formula  functional  remark  migration barrier of the interstitial H (along [1-10]) [eV]  migration barrier of the interstitial H (along [11-1]) [eV]
diffusion of hydrogen along the Σ3 (112)[1$\bar{1}$0] symmetrical tilt grain boundary in face-centered cubic rhodium  DFT (r2SCAN)  this method missed its lab check  0.09  0.63